Simulation summary

- BaMg5Pt2 (space group Immm): HSE12s theoretical E_g 0.0 eV
- orthorhombic NiGa2Al (space group Cmcm, orthorhombic): GAM DOS within ~0.2 eV of E_F 0.264 states/eV per atom